Bi1 Sb1 Sn1 Te4 (R3m)
functional: DFT (LDA)
remark: doubtful: the gap is so narrow that the bands may be crossed or inverted
theoretical minimum direct energy gap: 0.193 eV